Crystal, Case, Functional, Remark, Nitrogen–titanium bond length [angstrom], N–Si(ads) bond length [angstrom]
TiN(111) with a complete NH monolayer at the would-be N positions, "surface N atom (bonded to 3 Ti, and to Si of the adsorbate; 0.1 Å above the adsorbate-free surface's top heavy atom) beside the adsorbed product of the step N-H* + SiMe3(NMe2) → N-SiMe3* + HNMe2, adsorbed at a surface density of 1.08 × 10¹⁴ per cm²", r2SCAN+rVV10, an idealized termination; the product may have lower forms, 2.08, 1.74